* Bi<sub>2</sub>Au<sub>2</sub>Sn [P3m1, trigonal]: OFR2 (remark: doubtful: it includes the strain energy of another functional's geometry) heat of formation 0.03 eV atom⁻¹
* CsIn<sub>3</sub> [I-4m2, tetragonal], ε = -1.5% along [001], all other strain components zero: PBEsol ΔE vs. the undeformed cell 1.973 meV atom⁻¹, applied uniaxial stress (σ > 0 for tension) -0.935 GPa
* Ga<sub>6</sub>PAs<sub>5</sub> [C2, monoclinic]: PBEsol (remark: without LO-TO splitting) highest optical phonon frequency at Γ 346 cm^-1
* RuBi<sub>2</sub>AlO<sub>6</sub> [R-3, rhombohedral]: BEEF-vdW heat of formation -1.53 eV atom⁻¹